Computed values

α-Al2O3 (R-3c, no. 167), defect pair of C substituting for Al and an Al vacancy defect, charge 0, spin 1, about C1 symmetry, nucleus: Al with 6 O at 1.81 to 2.05 Å, 10.75 Å from the atom with the most spin; HSE (remark: the ground state is unsure; the isotropic part lacks core polarization); aluminum-27 A-tensor principal value closest to zero -9.80 MHz; intermediate-magnitude principal value of the ²⁷Al hyperfine tensor -11.1 MHz; principal ²⁷Al hyperfine coupling of largest magnitude -11.3 MHz
wurtzite AlN, defect pair of Li substituting for Al and a H interstitial defect, charge 0, spin 1/2, about Cs symmetry, nucleus: Al with 4 N at 1.87 to 1.89 Å, 1.89 Å from the atom with the most spin, mean of 2 alike; HSE (remark: the isotropic part lacks core polarization); aluminum-27 A-tensor principal value closest to zero -25.9 MHz; intermediate-magnitude principal value of the ²⁷Al hyperfine tensor -28.6 MHz; principal ²⁷Al hyperfine coupling of largest magnitude -29.6 MHz